{"compound": "ZrPtSSe3", "space_group": "Pm", "method": "QSGW", "computed band gap [eV]": 1.1}
{"compound": "LiVBr4", "space_group": "P2/m", "system": "spins 120° spiral", "method": "r²SCAN+rVV10", "computed band gap [eV]": 0.6}
{"compound": "Tl2Ti2O7", "space_group": "C2/m", "method": "HSE06", "computed band gap [eV]": 3.2}
{"compound": "PrAg7O12", "space_group": "Im-3", "system": "+2.25% uniaxial strain along [110]", "method": "MS-PBEl", "remark": "4f levels left out", "computed band gap [eV]": 0.0}
{"compound": "HfSnPt2S8", "space_group": "P2/m", "system": "-2% biaxial strain in the (001) plane", "method": "HISS+SOC", "computed band gap [eV]": 1.1}
{"compound": "MgCd2Zn2O5", "space_group": "I-4m2", "system": "-1.6% biaxial strain in the (001) plane", "method": "HSE06", "computed band gap [eV]": 1.9}
{"compound": "MgCeRu2P2", "space_group": "P-3m1", "method": "N12-SX", "computed band gap [eV]": 0.0}
{"compound": "BaRhSO6", "space_group": "P312", "system": "+0.75% shear strain between [0001] and [11-20]", "method": "r²SCAN", "remark": "doubtful: the cells may differ in a second way, such as a distortion that only some of them made, so their differences needn't come from the stated change", "computed band gap [eV]": 0.2}
{"compound": "YScZr6Cu4", "space_group": "Amm2", "method": "HSE06", "computed band gap [eV]": 0.0}
{"compound": "Mg6Pd8SbAs", "space_group": "P2/m", "system": "+0.5% biaxial strain in the (001) plane", "method": "r²SCAN", "computed band gap [eV]": 0.0}
{"compound": "MgCd3Te4", "space_group": "I-42m", "system": "+0.75% biaxial strain in the (110) plane", "method": "HSE06", "computed band gap [eV]": 1.9}
{"compound": "Sc3CuO", "space_group": "Cmcm", "system": "+2% uniaxial strain along [100]", "method": "WC", "computed band gap [eV]": 0.0}